compound & case & method & remark & transition level above valence band of monoclinic HfO2 (+2/+1) [eV] & transition level above valence band of monoclinic HfO2 (+1/-1) [eV] \\
\hline
O vacancy with added N near the interface of monoclinic HfO2(001) on amorphous SiO2 & 0.2 Å into the monoclinic HfO2 from interface 1 & hybrid DFT (HSE06) & one site in one model; includes a wider rearrangement of the stack; this method missed its lab check & 2.05 & 2.59 \\